Al2YN3 (Cmc21)
functional: DFT-HSE06
calculated direct band gap: 3.55 eV
calculated band-gap energy (incl. SOC): 3.38 eV

Rh3PbK3O8 (R-3m)
functional: DFT-r2SCAN
ΔE(VB1–VB2): 0.11 eV